Compound & Symmetry & Case & Method & Result \\
\hline
rhombohedral Sb & R-3m & +2% biaxial strain in the (10-10) plane, other dimensions held & PBEsol & direction-averaged ρλ 76.76 10⁻¹⁶ Ω m²; energy relative to the unstrained structure 7.087 meV atom⁻¹; half-trace of the in-plane stress tensor (compression negative) 1.836 GPa \\
ZrNbSi2 & No. 166 & - & r²SCAN & direction-averaged ρλ 14.72 10⁻¹⁶ Ω m²; (ρλ)_ab 13.35 10⁻¹⁶ Ω m²; ρλ along the c-axis 18.53 10⁻¹⁶ Ω m²; Hill-averaged Poisson ratio 0.307; vL (polycrystal) 6.237 km/s; polycrystalline shear wave velocity 3.293 km/s \\
ZrGa2Al & No. 225 & lattice parameters set to ZrCu2Al values & PBEsol & direction-averaged ρλ 6.970 10⁻¹⁶ Ω m² \\
NbMo2 & No. 139 & - & r²SCAN & direction-averaged ρλ 8.566 10⁻¹⁶ Ω m²; (ρλ)_ab 8.070 10⁻¹⁶ Ω m²; ρλ along the c-axis 9.767 10⁻¹⁶ Ω m²; Hill-averaged Poisson ratio 0.313; vL (polycrystal) 6.245 km/s; polycrystalline shear wave velocity 3.256 km/s \\
TaNbC2 & No. 164 & - & PBEsol & direction-averaged ρλ 10.94 10⁻¹⁶ Ω m²; (ρλ)_ab 13.21 10⁻¹⁶ Ω m²; ρλ along the c-axis 8.137 10⁻¹⁶ Ω m²; Hill-averaged Poisson ratio 0.265; vL (polycrystal) 7.020 km/s; polycrystalline shear wave velocity 3.971 km/s \\
HfZrCN & No. 123 & - & r²SCAN & direction-averaged ρλ 11.49 10⁻¹⁶ Ω m²; (ρλ)_ab 11.92 10⁻¹⁶ Ω m²; ρλ along the c-axis 10.70 10⁻¹⁶ Ω m²; Hill-averaged Poisson ratio 0.196; vL (polycrystal) 7.205 km/s; polycrystalline shear wave velocity 4.429 km/s \\
LaAuGa & No. 194 & - & PBEsol & direction-averaged ρλ 13.50 10⁻¹⁶ Ω m²; (ρλ)_ab 21.37 10⁻¹⁶ Ω m²; ρλ along the c-axis 7.776 10⁻¹⁶ Ω m²; Hill-averaged Poisson ratio 0.299; vL (polycrystal) 3.626 km/s; polycrystalline shear wave velocity 1.942 km/s \\
AuCuGe2 & No. 164 & - & PBEsol & direction-averaged ρλ 8.992 10⁻¹⁶ Ω m²; (ρλ)_ab 8.008 10⁻¹⁶ Ω m²; ρλ along the c-axis 11.92 10⁻¹⁶ Ω m²; Hill-averaged Poisson ratio 0.374; vL (polycrystal) 3.858 km/s; polycrystalline shear wave velocity 1.729 km/s \\